Simulation summary

| Formula | Space group | System | Theory | Result |
|---|---|---|---|---|
| TaW7 | Im-3m | interstitial O | r²SCAN | lattice volume expansion due to a single oxygen interstitial 9.7 Å^3; ΔM_tot of the cell on adding one O atom 0.00 Bohr magnetons |
| Sr2NdMn2O7 | I4/mmm | - | r²SCAN | V/N 12.3 Å^3/atom |